Calculated properties

| Formula | System | Theory | Distance in the product between the formerly bonded S and H atoms [Å] | S–H Mayer bond order in the product (broken bond) | Ru-S distance in the product (new bond) [Å] | Mayer bond order (MBO) of the newly formed Ru–S bond in the product | Ru-H distance in the product (new bond) [Å] | Mayer bond order (MBO) of the newly formed Ru–H bond in the product |
|---|---|---|---|---|---|---|---|---|
| gas-phase oxidative addition Ru(PhEt) + H2S → RuH(PhEt)(SH) | PhEt: ethylbenzene | ωB97X-D3(BJ) | 2.66 | 0.05 | 2.23 | 1.14 | 1.61 | 0.90 |